DFT results

the gas-phase reaction BBr3(C2H4) → BBr3 + C2H4
functional: PBE0-D3(BJ)
remark: a ligand is only loosely held
d_reactant(B-C), leaving ligand: 3.514 Å
Σ(Wiberg-Mayer bond orders) to the leaving ligand: 0.00
Σq_Bader over the atoms of the leaving ligand, reactant state: 0.01 e
vertical electronic dissociation energy (unrelaxed fragments): 12 kJ/mol

amorphous InGaZnO_x (In/Ga/Zn molar ratio 5/1/3), O atom (bonded to 3 In; 1.51 Å from the defect) at interstitial H (charge -1; as a hydroxyl; nearest metals Zn at 2.4 Å, In at 2.6 Å, In at 2.7 Å, In at 2.7 Å and In at 2.8 Å)
functional: DFT-r2SCAN
remark: such values missed their lab check; a learned potential made the glass; it may ionize in a larger cell; metals trap two of the electrons, and in HSE06 such forms are almost never as stable as charge +1
¹⁷O quadrupole coupling C_Q (eQV_zz/h): 3.69 MHz
asymmetry parameter of the nuclear quadrupole interaction: 0.35

the gas-phase reaction Mo(Me-amd)3 → Mo(Me-amd)2 + Me-amd, Me-amd: N,N'-dimethylacetamidinato
functional: ωB97M-V//PBE0-D3(BJ)
remark: not checked against measurements
bond dissociation energy at 298 K (as an enthalpy): 343.9 kJ/mol
free energy change ΔG for the reaction at 298 K, 1 bar: 291 kJ/mol
free energy change ΔG for the reaction at 500 K, 1 bar: 250 kJ/mol
free energy change ΔG for the reaction at 700 K, 1 bar: 210 kJ/mol

a free-standing (112) film of 7 cation layers cut from tetragonal (P42/nmc) ZrO2, indexed on a 3.6 × 3.6 × 5.2 Å cell, bare
functional: one-shot HSE06 on r2SCAN+rVV10 orbitals and geometries
remark: this method missed its lab check; the k-mesh can miss a band edge
ionization energy from the bulk VBM averaged over both surfaces: 7.89 eV

4H-SiC (space group P63mc), interstitial Ta, N↑ − N↓ equivalent to 0 μB at q = +1 and 1 μB at q = 0
functional: DFT-r2SCAN
remark: this method missed its lab check
(0/1+) thermodynamic transition level above the valence band edge: 1.96 eV
(0/1+) thermodynamic transition level below the conduction band edge: 0.64 eV

nitrogen incorporated in place of oxygen in an amorphous oxide of In, Ga and Zn in the atomic ratio 1:3:2, O position with first-shell Ga at 1.86, 1.89 Å and In at 2.19 Å in the undefected host, EF at the CB minimum, (1/2)N2 and (1/2)O2 as energy references
functional: HISS
remark: a learned potential made the glass; not checked against measurements, and a related check on crystals missed; a single hole may be bound too weakly; one site in one model
defect formation energy, q = 0: 5.29 eV

non-crystalline HfO2 layer over a non-crystalline SiO2 underlayer, Ti on Hf's site (charge 0; 0.4 Å into the amorphous HfO2 from the interface; nearest its centre are Ti at 0.0 Å, O at 1.8 Å and O at 1.9 Å) in a stack
functional: PBEsol on HSE06 geometries
remark: atoms' shifts narrowly missed their lab check; one small model of the interface
defect-induced initial-state Hf 4f core-level shift for one atom 3.0 Å from the defect center: -0.01 eV
defect-induced initial-state O 1s core-level shift for one atom 3.0 Å from the defect center: -0.91 eV
defect-induced initial-state Hf 4f core-level shift for one atom 3.1 Å from the defect center: 0.06 eV
defect-induced initial-state Si 2p core-level shift for one atom 3.1 Å from the defect center: -0.21 eV
defect-induced initial-state O 1s core-level shift for one atom 3.4 Å from the defect center: 0.45 eV
mean defect-induced chemical shift of the silicon 2p binding energy (initial state, 2 atoms at 3.4 Å from the defect centre): -0.10 eV

non-crystalline Al2O3 carrying 7.2 OH per nm² of surface, O atom (bonded to C, and to Al of the surface) of intact adsorbed hexafluoroacetylacetone (enol), 0.90 nm⁻² coverage
functional: PBEsol ΔSCF on r2SCAN+rVV10 geometries
remark: its lab check passed, but had no case like this; one small patch, and a learned potential made the glass; the surface is metastable, as it has a lower form
EB(O 1s) (adsorbate-free surface E_vac = 0, calibrated to one experimental line): 537.65 eV
EB(O 1s) − EB(substrate O 1s): 1.61 eV

gas-phase dissociative electron attachment e⁻ + IrCp(CO)(NH3) → Ir(CO)(NH3)⁻ + Cp
functional: ωB97M-V//ωB97X-D3(BJ)
remark: not checked against measurements
Eth (thermochemical, 0 K): 2.69 eV

slab model of the tetragonal HfO2 (001) surface (P42/nmc, free-standing, 8 cation layers), hkl in the 3.6 × 3.6 × 5.2 Å cell setting, O → 2 F substitution at a coverage of 2 per 25 Å² on each surface
functional: LDA on r2SCAN+rVV10 geometries
remark: not checked against measurements; the film left that phase as it relaxed, and what it became depends on the search
excess energy normalised to surface area, averaged over both sides, taking the crystal and free HF and H2O at 0 K as zero: -1.441 J m-2
total energy referenced to the monoclinic (P21/c) bulk crystal and isolated HF and H2O at T = 0 K: -171.3 meV per cation
surface reaction energy for HF on the bare film, per O swapped for 2 F with H2O eliminated (negative if downhill): -2.536 eV
vacuum-level difference ΔE_vac between the two sides (absolute value): 0.00 eV

Li4Ba3Sb4 (space group Immm), r²SCAN geometry, a < b < c setting
functional: r2SCAN + spin-orbit coupling + Boltzmann transport with a constant mean free path
remark: the same calculation in r2SCAN missed its lab check; without dispersion, so weakly bound layers or chains may lie too far apart; its Fermi surface is small, so slight doping could change this greatly; it has a gap, or nearly one, in some functional, so may be no metal; a component's sign depends on the scattering that is assumed; so anisotropic that a polycrystal's value can lie far from the mean
weak-field ordinary Hall coefficient at 295 K with the magnetic field along the a axis: 225 ×10⁻¹⁰ m³/C
weak-field ordinary Hall coefficient at 295 K with the magnetic field along the b axis: 969 ×10⁻¹⁰ m³/C
ordinary weak-field Hall coefficient at 295 K with the field along the c axis (negative for electron-like carriers): 12.8 ×10⁻¹⁰ m³/C
direction-averaged ordinary low-field Hall coefficient RH at 295 K (negative for electrons): 402 ×10⁻¹⁰ m³/C

manganese–germanium neutral-atom pair in isolation, zero of energy at infinitely separated atoms, lowest electronic state obtained
functional: scalar-relativistic ωB97M-V
remark: not checked against measurements
interatomic potential at 0.6 Å: 695.6 eV
interatomic potential at 0.7 Å: 415.3 eV
interatomic potential at 0.8 Å: 257.5 eV
interatomic potential at 0.9 Å: 160.2 eV
interatomic potential at 1 Å: 100.2 eV
interatomic potential at 1.1 Å: 63.72 eV

reaction Ni(CH3NC(CH3)NCH2)* → Ni* + CH3NC(CH3)NCH2* on Ni-terminated δ-Ni2Si(100) (axes b < a < c)
functional: harmonic transition-state theory on r2SCAN+rVV10//rev-vdW-DF2
remark: the same calculation in rev-vdW-DF2 missed its lab check on barriers
log10 of the forward rate constant in s⁻¹ at 200 °C: 8.6
log10 of the forward rate constant in s⁻¹ at 300 °C: 9.3
log10 of the forward rate constant in s⁻¹ at 400 °C: 9.9
base-10 logarithm of the per-site reverse rate constant in s⁻¹ at 300 °C and unit coverages: 9.7

Co native oxide surface model: wurtzite CoO(0001), 5.7 OH/nm², all bridging, full inhibitor layer of 3-hexyne (bound by hexyne + H* → C6H11*), A = 1.40 nm², θ = 2.8 molecules nm⁻²
functional: optB88-vdW//r2SCAN+rVV10
remark: r2SCAN+rVV10 missed its lab check on layers' densities and losses; this layer may not form; this method nearly closes the oxide's gap
mean reaction energy per molecule: -2.01 eV
reaction energy of putting back the most weakly held molecule: -2.16 eV

the aqueous cleavage of the Si-O bond of SiH(OH)2-OSiH3 (a cluster model of hydrogen silsesquioxane) by HF, 3 further explicit waters, etchant at 1 mol/L, associative path
functional: DLPNO-CCSD(T)/CBS//B3LYP-D4 plus ωB97M-V/SMD solvation
remark: this method missed its lab check; in ωB97M-V/SMD it lies below a neighboring minimum, so is no barrier from that side
relative Gibbs energy of TS2 (hydrogen transfer, 25 °C, separated reactants as zero): 47.9 kJ/mol
free energy of the third transition state (Si-O bond breaking) with respect to the isolated reactants at 25 °C: 34.9 kJ/mol

N substituting for O at the 180° domain wall on (010) in ferroelectric orthorhombic (Pca2_1) HfO2, with the tetragonal pattern kept and the polar layers in register, at -1% biaxial strain across the polar axis, charge -1, defect at (0.25, 0.25, 0.25) of the non-polar parent's cell, 4-fold O site, one defect per 53 Å² of wall
functional: PBEsol on r2SCAN+rVV10 geometries
remark: not checked against measurements; uncorrected for its images' field, which can attract the wall
binding energy of the defect to the domain wall, positive for attraction: 0.005 eV
absolute energy difference between the two domains: 0.001 eV